First-principles data

1. K2SSe2Tl2 (space group C2/m): r2SCAN shifted to the HSE06 gap + spin-orbit coupling refractive index at long wavelengths 3.78, electronic permittivity 14.3, birefringence at long wavelengths 3.183, birefringence at 589 nm 2.764, onset of direct absorption at 1 per μm 0.58 eV, computed onset above band gap 0.14 eV
2. thallium cerium copper sulfide (TlCe2CuS4) (space group Cmcm): r2SCAN shifted to the HSE06 gap refractive index at long wavelengths 2.40, electronic permittivity 5.75, refractive index at 589 nm 2.55, birefringence at long wavelengths 0.062, birefringence at 589 nm 0.065, onset of direct absorption at 1 per μm 2.66 eV
3. barium mercury selenide (BaHgSe2) (space group Pmc2_1): r2SCAN+rVV10 shifted to the HSE06 gap refractive index at long wavelengths 2.66, electronic permittivity 7.08, refractive index at 589 nm 3.00, birefringence at long wavelengths 0.109, birefringence at 589 nm 0.500, onset of direct absorption at 1 per μm 1.67 eV
4. titanium tantalum vanadium oxide (TiTaV2O6) (space group P1): r2SCAN+U shifted to the HSE06 gap refractive index at long wavelengths 2.47, electronic permittivity 6.10, refractive index at 589 nm 2.90, birefringence at long wavelengths 0.087, birefringence at 589 nm 0.196, onset of direct absorption at 1 per μm 2.24 eV
5. C18H15Cl3O2 (space group P-1): r2SCAN+rVV10 shifted to the HSE06 gap refractive index at long wavelengths 1.86, electronic permittivity 3.48, refractive index at 589 nm 1.97, birefringence at long wavelengths 0.484, birefringence at 589 nm 0.610, Abbe number 9.1
6. magnesium zinc molybdenum oxide (MgZnMoO4) (space group Imma): r2SCAN+U shifted to the HSE06 gap refractive index at long wavelengths 2.14, electronic permittivity 4.56, refractive index at 589 nm 2.30, birefringence at long wavelengths 0.199, birefringence at 589 nm 0.399, onset of direct absorption at 1 per μm 1.93 eV
7. Na4LiReO6 (space group C2/m): r2SCAN shifted to the HSE06 gap refractive index at long wavelengths 2.01, electronic permittivity 4.04, refractive index at 589 nm 2.10, birefringence at long wavelengths 0.075, birefringence at 589 nm 0.086, Abbe number 14
8. C15H12O2 (space group P2_1): r2SCAN+rVV10 shifted to the HSE06 gap refractive index at long wavelengths 1.78, electronic permittivity 3.17, refractive index at 589 nm 1.82, birefringence at long wavelengths 0.087, birefringence at 589 nm 0.095, Abbe number 25